compound	symmetry	experiment	functional	result
Ta8W	I4/mmm	-	the Boltzmann equation for a metal (on r2SCAN's electron-phonon coupling, with PBEsol's spin-orbit correction)	electron λ_mfp (300 K, r2SCAN, any SOC correction applied) 3.5 nm; r2SCAN electron-phonon resistivity at room temperature, SOC-corrected where applicable 19.60 micro-ohm cm; line resistivity at 8 nm linewidth and 300 K (square cross-section, r2SCAN with any spin-orbit coupling correction) 18.8 micro-ohm cm; τ_Drude (300 K, r2SCAN, SOC-corrected where applicable) 5.7 fs; electrical resistivity anisotropy ratio (max/min) 1.74; intrinsic (phonon-limited) resistivity along the easy transport direction at room temperature 14.03 micro-ohm cm
Sc4As3S	Cmmm	-	phonons alone in r2SCAN, at 300 K	electron λ_mfp (300 K, r2SCAN, any SOC correction applied) 13.9 nm; r2SCAN electron-phonon resistivity at room temperature, SOC-corrected where applicable 16.65 micro-ohm cm
Zr5Ge3	P6_3/mcm	resistivity = 166 μΩ cm	phonons alone in r2SCAN, at 300 K	electron λ_mfp (300 K, r2SCAN, any SOC correction applied) 6.3 nm; ρph(300 K) 42.41 micro-ohm cm
Sc3Ni2Zn9	Immm	-	phonons alone in r2SCAN, at 300 K	electron λ_mfp (300 K, r2SCAN, any SOC correction applied) 4.0 nm; ρph(300 K) 37.49 micro-ohm cm
Sc5GeTe5	C2/m	-	the Boltzmann equation for a metal (on r2SCAN's electron-phonon coupling, with PBEsol's spin-orbit correction)	electron λ_mfp (300 K, r2SCAN, any SOC correction applied) 10.3 nm; r2SCAN electron-phonon resistivity at room temperature, SOC-corrected where applicable 37.28 micro-ohm cm; line resistivity at 8 nm linewidth and 300 K (square cross-section, r2SCAN with any spin-orbit coupling correction) 56.1 micro-ohm cm; τ_Drude (300 K, r2SCAN, SOC-corrected where applicable) 20.8 fs; ρ_max/ρ_min over directions (r2SCAN, SOC-corrected where applicable) 1.21; r2SCAN electron-phonon resistivity at room temperature in the lowest-resistivity direction, including any SOC correction 33.94 micro-ohm cm
HfTaC2	R-3m	-	the Boltzmann equation for a metal (on r2SCAN's electron-phonon coupling, with PBEsol's spin-orbit correction)	electron λ_mfp (300 K, r2SCAN, any SOC correction applied) 6.2 nm; ρph(300 K) 17.17 micro-ohm cm; line resistivity at 8 nm linewidth and 300 K (square cross-section, r2SCAN with any spin-orbit coupling correction) 30.4 micro-ohm cm; τ_Drude (300 K, r2SCAN, SOC-corrected where applicable) 7.0 fs; ρ_max/ρ_min over directions (r2SCAN, SOC-corrected where applicable) 1.12; r2SCAN electron-phonon resistivity at room temperature in the lowest-resistivity direction, including any SOC correction 15.98 micro-ohm cm
Sc4TiN5	I4/mmm	-	phonons alone in r2SCAN, at 300 K	electron λ_mfp (300 K, r2SCAN, any SOC correction applied) 10.5 nm; ρph(300 K) 30.69 micro-ohm cm
V5P2N	Pbam	-	phonons alone in r2SCAN, at 300 K	electron λ_mfp (300 K, r2SCAN, any SOC correction applied) 2.6 nm; r2SCAN electron-phonon resistivity at room temperature, SOC-corrected where applicable 114.83 micro-ohm cm
AlZr3N2	P6_3/mmc	-	phonons alone in r2SCAN, at 300 K	electron λ_mfp (300 K, r2SCAN, any SOC correction applied) 4.3 nm; r2SCAN electron-phonon resistivity at room temperature, SOC-corrected where applicable 64.63 micro-ohm cm
La4GeTe3	I4/mmm	-	the Boltzmann equation for a metal (on r2SCAN's electron-phonon coupling, with PBEsol's spin-orbit correction)	electron λ_mfp (300 K, r2SCAN, any SOC correction applied) 8.1 nm; r2SCAN electron-phonon resistivity at room temperature, SOC-corrected where applicable 29.76 micro-ohm cm; line resistivity at 8 nm linewidth and 300 K (square cross-section, r2SCAN with any spin-orbit coupling correction) 46.4 micro-ohm cm; τ_Drude (300 K, r2SCAN, SOC-corrected where applicable) 13.0 fs; electrical resistivity anisotropy ratio (max/min) 1.28; intrinsic (phonon-limited) resistivity along the easy transport direction at room temperature 27.61 micro-ohm cm
TiNbB2	Amm2	-	phonons alone in r2SCAN, at 300 K	electron λ_mfp (300 K, r2SCAN, any SOC correction applied) 8.9 nm; ρph(300 K) 13.52 micro-ohm cm
Ca3Mg2Zn9	Immm	-	phonons alone in r2SCAN, at 300 K	electron λ_mfp (300 K, r2SCAN, any SOC correction applied) 8.4 nm; ρph(300 K) 21.98 micro-ohm cm